DFT results

Q: What does r²SCAN with HSE06 band edges give for C on O's site in SiP2O7 (P63/m) (site 12i at 0.06 0.33 0.09)?
A: The unpaired-electron count n_unp at a net charge of +2 is 0.00, the unpaired-electron count n_unp at a net charge of +1 is 1, the unpaired-electron count n_unp at a net charge of 0 is 0.00, the unpaired-electron count n_unp at a net charge of -1 is 1 and the unpaired-electron count n_unp at a net charge of -2 is 0.00.